First-principles data

formula & symmetry & case & method & surface energy [J/m2] \\
\hline
lead polonide(111) surface & Fm$\bar{3}$m & - & r2SCAN+rVV10 & 0.4 \\
half-Heusler LiInSi(110) surface & - & - & r2SCAN+rVV10 & 0.9 \\
LiGa$_{2}$PS$_{2}$(010) surface & Cmc2$_{1}$ & - & DFT-r2SCAN & 0.3 \\
RhGa$_{3}$(112) surface & Cmcm & - & DFT-r2SCAN & 1.1 \\
Ni2Be3Si & R-3m & (0001) surface, no spin & DFT-r2SCAN & 1.6 \\
NaZnSnBi & P212121 & (130) surface & DFT-r2SCAN & 0.4 \\
In$_{5}$As$_{3}$Se$_{3}$(132) surface & Pmm2 & - & r2SCAN+rVV10 & 0.6 \\
Ta5VRe4 & P4/mmm & (111) surface & DFT-r2SCAN & 3.4 \\